Simulation summary

Q: What does PBEsol give for a neutral Ni-on-Ge antisite defect (NiGe) in orthorhombic Mn2Ni5Ge (space group Pbam, No. 55) (32-atom supercell)?
A: The density of states within about 0.4 eV of the Fermi level is 0.715 states/eV per atom, the spin polarisation near the Fermi level is 15.55 %, the net spin moment of the cell is 36.59 μB and the largest spin moment on one atom is 3.302 μB.

Q: What does r²SCAN0 give for rhombohedral LiBaSr3Bi3O12 (space group R-3m, No. 166) (remark: doubtful: it includes the strain energy of another functional's geometry)?
A: The energy of mixing from LiBa4Bi3O12 and LiSr4Bi3O12 in the Im-3m structure is 0.824 meV/atom.

Q: What does rev-vdW-DF2 give for tetragonal WRh8 (space group I4/mmm, No. 139)?
A: The density of states within about 0.2 eV of the Fermi level is 0.956 states/eV per atom.

Q: What does HSE06 give for the (110) surface of Al2GeTe (space group I-42d) (14.8 Å film)?
A: The ionization energy is 5.20 eV.

Task: estimate the HISS result for a (100)-oriented orthorhombic Mg2Cd3Se2Te3 surface (space group Imm2, No. 44) (8.9-Å-thick slab) (remark: doubtful: the cells may differ in a second way, such as a distortion that only some of them made, so their differences needn't come from the stated change).
Answer: electron affinity 3.60 eV

Q: What does PBEsol give for a neutral Au-on-Zn antisite defect (AuZn) in tetragonal Pd2AuZn (space group P4/mmm, No. 123) (relative to the pure elements, supercell of 32 atoms)?
A: The formation energy is 1.26 eV.

Q: What does LDA give for the (11-20) surface of Ba2PtNi (space group R3m) (8.6 Å film) (remark: doubtful: the smearing may have much effect on the result)?
A: The magnetic moment is 0.00 μB per atom.

Task: estimate the PBEsol result for the (100) surface of Fe2Al (space group I4/mmm) (7.2 Å film).
Answer: density of states within about 0.2 eV of the Fermi level 0.786 states/eV per atom, spin polarisation near the Fermi level -23.87 % and largest spin moment on one atom 2.683 μB

Q: What does BEEF-vdW give for a (10-10) film of Sc6Zr2Ag (about 15 Å thick (on the ordered crystal's own axes), with Hf for the outermost Sc)?
A: The density of states within about 0.2 eV of the Fermi level is 1.550 states/eV per atom.

Q: What does LAK give for an I-on-At substitution (IAt) (4-fold site) in orthorhombic CsCaAt3 (space group Cmcm, No. 63) (8.33% I-doped)?
A: The calculated widest gap near the Fermi level is 3.139 eV and the calculated gap between filled and empty levels is 3.139 eV.

Q: What does r2SCAN give for tetragonal Cd2TaPd9 (space group P4/mmm, No. 123)?
A: The volume is 15.7 Å³ per atom.

Q: What does MACE-MPA-0 (machine-learned potential) give for a (101)-oriented tetragonal V2Co2Zn surface (space group P4/mbm, No. 127) (9.9-Å-thick slab)?
A: The surface energy is 2.20 J/m².

Task: estimate the HSE06 result for tetragonal SrAuCuSi2 (space group I-4m2, No. 119).
Answer: density of states within about 0.4 eV of the Fermi level 0.259 states/eV per atom

Task: estimate the r2SCAN result for NbSi7N8O4 (space group P1) (middle pair) (remark: doubtful: the cell isn't fully relaxed).
Answer: net spin moment of the cell 2 μB, largest spin moment on one atom 0.484 μB and interaction energy of the pair (negative for attraction) -0.364 eV

Q: What does HSE06 give for a neutral Ti vacancy (VTi) (site 2 of 3) in monoclinic Ti3PtSi4 (space group Pm, No. 6) (relative to the pure elements, supercell of 32 atoms) (remark: doubtful: it includes the strain energy of another functional's geometry)?
A: The formation energy is 1.99 eV.

Task: estimate the HSE06 result for Cs3K2LiBi2 (space group R-3m) (remark: doubtful).
Answer: hole mass (harmonic mean over directions) 1.568 m_e

Q: What does TASK give for a (001)-oriented monoclinic InAlSe2 surface (space group C2/c, No. 15) (7.4-Å-thick slab)?
A: The ionization energy is 5.32 eV.

Q: What does PBEsol give for cubic MgFe3O4 (space group Pm-3m, No. 221)?
A: The density of states within about 0.4 eV of the Fermi level is 0.730 states/eV per atom, the spin polarisation near the Fermi level is -80.48 %, the shear modulus (Hill average) is 66.88 GPa, the Young's modulus (Hill average) is 179.6 GPa, the largest spin moment on one atom is 3.589 μB and the energy of mixing from FeO and MgO in the Fm-3m structure is 30.11 meV/atom.

Task: estimate the PBEsol result for hexagonal Sc2ZnAl3 (space group P63/mmc, No. 194).
Answer: lowest optical phonon at the zone centre (negative if imaginary) 102.7 cm⁻¹

Task: estimate the r2SCAN result for tetragonal MgIr4Zn2Ga (space group P4/mmm, No. 123).
Answer: lattice constant a 4.273 Å and lattice constant c 6.061 Å

Q: What does r²SCAN+rVV10 give for a (001)-oriented monoclinic lead sesquioxide surface (space group P21/c, No. 14) (3.6-Å-thick slab)?
A: The calculated band gap is 1.27 eV.

Task: estimate the optPBE-vdW result for neutral B in an interstitial position (B_i) in tetragonal La2Zn4SnGe3 (space group P-4m2, No. 115) (30-atom supercell).
Answer: density of states within about 0.4 eV of the Fermi level 0.339 states/eV per atom

Q: What does OFR2 give for orthorhombic Mg2InY3Zn3 (space group Amm2, No. 38)?
A: The density of states within about 0.4 eV of the Fermi level is 0.622 states/eV per atom.

Task: estimate the PBEsol+DMFT result for the (001) surface of CrSbSe (space group P213) (9.4 Å film).
Answer: largest lasting moment of a d shell in the paramagnet 3.910 μB and largest instantaneous moment of a d shell 4.053 μB